First-principles data

amorphous phase of In-Ga-Zn-O with 2:1:1 cation stoichiometry, O atom (bonded to 2 Ga and 1 Zn at 1.89 to 1.93 Å), defect-free, melt-quenched sample 6 by r²SCAN with semicore states (remark: such values missed their lab check; a learned potential made the glass) → oxygen-17 quadrupolar coupling C_Q 4.87 MHz
low-density non-crystalline InGaZnO4 (mass density 5.24 g/cm³), O atom (bonded to 1 Ga and 2 Zn at 1.83 to 2.04 Å), defect-free, melt-quenched sample 6 by r²SCAN with semicore states (remark: such values missed their lab check; a learned potential made the glass; the sign means little, as η is near 1) → oxygen-17 quadrupolar coupling C_Q 4.45 MHz